Computed values

wurtzite GaN (P63mc), Li on Ga's site next to interstitial H, charge 0, spin 1/2, about Cs symmetry, nucleus: Ga with 4 N at 1.94 to 1.95 Å, 4.76 Å from the atom with the most spin, mean of 2 alike; DD-PBE0 on HSE06 geometries (remark: the isotropic part lacks core polarization); Fermi contact term for ⁶⁹Ga -6.63 MHz; b(⁶⁹Ga) (axial hf term, A∥ = a + 2b) 2.29 MHz